Simulation summary

ZrSnO₄ (Cmmm) (at p = 2 GPa) was studied in r2SCAN, where its frequency of the lowest Γ-point optical mode (negative values denote imaginary frequencies) equals 115.4 cm^-1. Within HSE06, Hf6PtAl2 (P-62m) is found to have a frequency of the lowest Γ-point optical mode (negative values denote imaginary frequencies) of 88.14 cm^-1.